Formula; System; Functional; Remark; Result
adsorbed OH on bare Mo(110); non-dissociative adsorption, θ = 0.89 nm⁻²; RPBE; -; shortest O_ads–Mo_surf bond distance 2.16 Å
Si(nPr)(OMe)3 adsorbed on bare β-Mo2N(001); non-dissociative adsorption, θ = 0.69 nm⁻²; r2SCAN+rVV10; the surface is metastable, as it has a lower form; "shortest O_ads–Mo_surf bond distance 2.15 Å; shortest Si_ads–N_surf bond distance 1.78 Å; maximum change in Si–O bond length upon adsorption 0.197 Å; maximum change in Si–C bond length upon adsorption 0.031 Å; maximum change in C–H bond length upon adsorption 0.017 Å"